Q: What does r2SCAN+rVV10 give for Hf₆CsTe₂ (space group I4/mmm)?
A: The net magnetic moment μ is 0.00 μ_B/atom.

Q: What does r2SCAN+U+rVV10 give for GeMoO5 (space group P2/c)?
A: The calculated density is 4.86 g/cc and the energy relative to competing phases is 93 meV/atom.